DFT results

| Compound | System | Method | Remark | Result |
|---|---|---|---|---|
| isolated slab with 6 metal-atom layers built from bulk P42/nmc ZrO2 in the (110) orientation | orientation given for a 3.6 × 3.6 × 5.2 Å bulk cell, top and bottom each with 1 × (O exchanged for 2 Cl) per 26 Å² | LDA on r2SCAN+rVV10 geometries | not checked against measurements; the bare film is only metastable; it may have no barrier to the lower form; only metastable | reaction energy relative to the bare film per O replaced by 2 Cl, consuming HCl and releasing H2O (negative if favorable) -1.928 eV |
| free-standing (011) slab of polar orthorhombic (Pca21) Hf0.5Zr0.5O2 with 8 cation layers | P ∥ c, alt. Hf/Zr planes, Cl⁻ ads. on (+) face, H⁺ ads. on (−) face, 1 each per 37 Å² | LDA on r2SCAN+rVV10 geometries | not checked against measurements; the bare film is only metastable | adsorption energy ΔE_ads of HCl on the bare slab, normalized per pair of surface charges added (negative if stabilizing) -3.277 eV |